Calculated properties

crystal	method	remark	Co-N distance in the transition state (breaking bond) [Å]	magnitude of the transition state's imaginary frequency (rigid slab) [cm-1]	net Bader charge on the adsorbate in the transition state [e]	zero-point correction to the forward barrier [eV]
the reaction Co(CH3CH(CH2)NC(CH3)NCH(CH3)CH3)* → Co* + CH3CH(CH2)NC(CH3)NCH(CH3)CH3* on Al/Co-terminated CoAl(110)	rev-vdW-DF2	the barrier may be far too high, as the path may not begin at the reactant's lowest pose; DFT didn't follow the whole path	2.04	96	-0.90	-0.03